DFT results

ZrFe6Si6 in Cmmm
functional: PBE
remark: doubtful
d_max from Fe to its first coordination shell: 2.560 angstrom

Mn-Fe-Ni compound MnFeNi2 in Pmm2, -1.2% uniaxial strain parallel to [100]
functional: PBEsol
d_max from Fe to its first coordination shell: 2.495 angstrom
mean ε_trans: 0.234 %